otherwise H-covered Si(001)-2×1, with its top layer of Ge, gain peak (mostly the symmetric B-H stretch of BH2 bonded to two Ge) in the infrared difference spectrum (after less before, reacting groups only, field normal to the surface, 20 cm-1 line width) of the step B2H6(g) → BH3* + BH3(g) (at the two atoms of one dimer (bare Ge and bare Ge)), slab model with a cell area of 2.4 nm² by r²SCAN+rVV10 (remark: the product may have lower forms) → harmonic wavenumber 2525 cm-1